Simulation summary

At the GGA-PBEsol level, a 2D sheet of NaGaTe₂ (remark: doubtful) shows a vacuum work function of 5.32 eV. According to LDA, TiCoNi₂Al₂ in Amm2, No. 38 has a DOS within ~0.2 eV of EF of 0.628 states/eV per atom. At the HSE06 level, Hg5Zn3S7Se in P3m1 (-1.5% biaxial strain in the (11-20) plane) (remark: doubtful: the step to a band edge, which was taken from another method's bands, may not hold here) shows a calculated lowest direct band-gap energy E_dir of 0.420 eV. At the HSE06+D3(BJ) level, BeHfSi in P6₃/mmc, No. 194 shows a calculated VBM–CBM gap of 0.00 eV.